Computed values

Y$_{2}$HfO$_{5}$ (Pnma) by hybrid DFT (HSE06) → calculated band gap 5.3 eV
ZrTe$_{4}$ (P2$_{1}$/m) by r2SCAN+rVV10, harmonic → lowest optical phonon at Γ (negative if imaginary) by r2SCAN 31 cm⁻¹, highest phonon at Γ without the LO shift by r2SCAN 229 cm⁻¹, lowest phonon among the waves that double the cell (negative if imaginary) by r2SCAN -14 cm⁻¹, most imaginary phonon (negative, or 0 if there is none) by r2SCAN -14 cm⁻¹, top of the phonon spectrum by r2SCAN 232 cm⁻¹